First-principles data

We ran r2SCAN on KLa2NbO6 [C2/m, no. 12] (-1.5% isotropic strain within the (010) plane) and found that its lowest zone-center optical phonon frequency (negative if imaginary) is 97.34 cm-1.
When GeHfLiRh [F-43m, no. 216] is calculated with PBEsol on HSE06 bands with spin–orbit coupling, the orientation-averaged electron mobility at 300 K is 43.15 cm²/Vs and the directionally averaged hole mobility at 300 K is 87.65 cm²/Vs.
When PbSi2Sn3 [Imm2, no. 44] (at the lattice parameters of Sn3GeSi2) is calculated with HISS, the theoretical smallest direct gap is 0.547 eV.
We ran r2SCAN on C3Si7 [Imm2] and found that its density ρ is 2.699 g/cm3, its average nearest-neighbor distance ⟨dNN⟩ is 2.063 Å, its a is 3.305 Å, its lattice constant b is 3.516 Å, its lattice constant c is 24.64 Å and its mean bond length between the C site and its 4 nearest neighbours is 1.958 Å.